DFT results

## Ti3P-type Ta3Si
rev-vdW-DF2 results
shortest silicon-tantalum distance: 2.571 Å
minimum Ta-Ta distance: 2.680 Å